DFT results

ordered Mg₀.₅Cd₀.₅O [P3m1] was studied in r2SCAN, where its total magnetic moment per atom equals 0.00 μ_B/atom. YMg2Ga4 [Immm] was studied in r2SCAN, where its total magnetic moment per atom equals 0.00 μ_B/atom. Within r2SCAN+rVV10, Tb₆FeBi₂ [P6̄2m] (remark: 4f moments left out; the magnetic order is undecided) is found to have a total magnetic moment per atom of 0.00 μ_B/atom. Within r2SCAN+U, Mn2VO5 [C2/c] is found to have a total magnetic moment per atom of 0.00 μ_B/atom. In₂BiTe [P3̄m1] was studied in r2SCAN, where its total magnetic moment per atom equals 0.00 μ_B/atom. RbLaFe₄As₄ [P4/mmm] was studied in r2SCAN, where its total magnetic moment per atom equals 0.00 μ_B/atom. Within r2SCAN, CaCuGe₃ [Cmmm] is found to have a total magnetic moment per atom of 0.00 μ_B/atom. Within HSE06, BaCu₂SnSe₄ [Ama2] is found to have a total magnetic moment per atom of 0.00 μ_B/atom. Zr2PbC [P63/mmc] was studied in r2SCAN, where its total magnetic moment per atom equals 0.00 μ_B/atom. Cu₂SnSe₂S [Cc] was studied in HSE06, where its total magnetic moment per atom equals 0.00 μ_B/atom. Within r2SCAN, U₃Fe₂Si₇ [Cmmm] is found to have a total magnetic moment per atom of 0.00 μ_B/atom. Sm₄Cu₅P₇ [I4̄2m] was studied in r2SCAN (remark: 4f moments left out), where its total magnetic moment per atom equals 0.00 μ_B/atom. Cu₇Ti₁₀S₂₀ [Cm] was studied in r2SCAN+rVV10, where its total magnetic moment per atom equals 0.00 μ_B/atom. Ba₂CuSn₃ [Fmmm] was studied in r2SCAN, where its total magnetic moment per atom equals 0.00 μ_B/atom. CaAl₂O₄ [P2₁/m] was studied in PBE0, where its total magnetic moment per atom equals 0.00 μ_B/atom. YTa₃O₉ [P2₁] was studied in r2SCAN, where its total magnetic moment per atom equals 0.00 μ_B/atom. Within PBEsol, Cu3Au-type VIr₃ is found to have a total magnetic moment per atom of 0.00 μ_B/atom. PbZrO₃ [I4/m] was studied in HSEsol, where its total magnetic moment per atom equals 0.00 μ_B/atom. Hg₃In₂Se₃S₃ [R3] was studied in r2SCAN+rVV10, where its total magnetic moment per atom equals 0.00 μ_B/atom. BiI3-type VBr₃ was studied in r2SCAN+rVV10 (remark: the magnetic order is undecided), where its total magnetic moment per atom equals 0.00 μ_B/atom. Within r2SCAN, Mn₂Fe₅Al [I4/mmm] is found to have a total magnetic moment per atom of 1.55 μ_B/atom. Ba₃Al₂P₄ [C2/c] was studied in r2SCAN+rVV10, where its total magnetic moment per atom equals 0.00 μ_B/atom. Within HSE06, NASICON-type TlTi₂(PO₄)₃ is found to have a total magnetic moment per atom of 0.00 μ_B/atom. Within r2SCAN, AuGeAs [C2] is found to have a total magnetic moment per atom of 0.00 μ_B/atom.